Computed values

Formula & Case & Method & Length of the H–As bond at the defect center in a supercell of 64 lattice sites with single-k-point sampling [Å] \\
\hline
ZB GaAs & H in an interstitial position complexed with an As-on-Ga antisite, -1 charge state, C_3v configuration & HSE06 at r2SCAN's lattice & 1.576 \\